Computed values

[PBE] Rb2PtS2 (Immm): longest distance from Rb to its first shell of neighbours = 4.280 Å
[PBE] In3ScAl2N6 (P31m), -2.4% uniaxial strain along [11-20]: calculated band gap = 1.15 eV